Simulation summary

According to RPBE//r²SCAN+rVV10, the etch step (*O)SiF3 + CHF3(g) → *OCHF2 + SiF4(g) (CHF3 breaking the last Si-O back bond; once the site has reacted with 2 HF) on noncrystalline SiO2 surface with 4.1 OH per 100 Å² (four-coordinate Si site, Si-F = 1.56/1.57/1.57 Å and Si-O = 1.60 Å in the initial state, 1.60 Å bond dissociates, 1.45 nm² periodic cell) (remark: r2SCAN+rVV10 missed its lab check on barriers; one patch of a glass that a learned potential made; one site of one small amorphous model; the saddle may be that of another motion; the surface is metastable, as it has a lower form) has an activation barrier relative to the adsorbed reactants of 2.25 eV, a saddle-point energy relative to the separated-reactant asymptote of 2.52 eV, an E_a,rev (from adsorbed products) of 2.09 eV and a maximum energy increase from any state to any later state along the reaction path, counting desorption of 2.52 eV.